DFT results

formula	case	method	remark	harmonic wavenumber of the O–H stretching mode [1/cm]	O-H bond length [Å]	H Bader charge [e]
interstitial H in amorphous InGaZnO4 of low density (5.24 g/cm³)	charge +1, as a hydroxyl whose O is bonded to Zn at 2.03 Å, Zn at 2.11 Å, Zn at 2.12 Å, with the next O 2.15 Å from H	DFT (r2SCAN)	a learned potential made the glass; this method's wavenumbers just missed their lab check	3626	0.971	0.58